Calculated properties

r²SCAN run on Sn3Hf5 [No. 193], (10-11) slab finished: E_vac − EF = 3.8 eV
r²SCAN run on FeCo4Ga [C2/m], (101) surface finished: E_vac − EF = 4.8 eV
r²SCAN run on B2 BePd, (210) slab finished: E_vac − EF = 4.6 eV
r²SCAN run on AlCu2La2 [No. 71], (112) slab finished: E_vac − EF = 3.2 eV
r²SCAN run on Al3CuSc3Si2 [No. 189], (30-31) slab finished: E_vac − EF = 4.1 eV
r2SCAN+rVV10 run on BiSb2Se4 [No. 166], (0001) slab finished: E_vac − EF = 4.6 eV
r²SCAN run on TbScGe [I4/mmm], (001) surface finished: E_vac − EF = 2.5 eV
r²SCAN run on SnV3 [No. 223], (310) slab finished: E_vac − EF = 4.0 eV
r²SCAN run on Ga3Co2Tm [No. 63], (311) slab finished: E_vac − EF = 4.2 eV
r²SCAN run on AuHf [No. 123], (210) slab finished: E_vac − EF = 4.1 eV
r²SCAN run on CdAg4Gd [No. 216], (100) slab finished: E_vac − EF = 4.2 eV
r²SCAN run on Sc3SiN [No. 63], (130) slab finished: E_vac − EF = 3.5 eV
r²SCAN run on PdNiTe [No. 129], (201) slab, spin polarisation off finished: E_vac − EF = 4.7 eV
r²SCAN run on BaAu3Cd2 [Cmcm], (221) surface finished: E_vac − EF = 3.5 eV
r²SCAN run on omega-Al7Cu2Ru, (103) slab finished: E_vac − EF = 4.2 eV
r²SCAN run on Zr3GaN2 [No. 194], (10-10) slab finished: E_vac − EF = 3.2 eV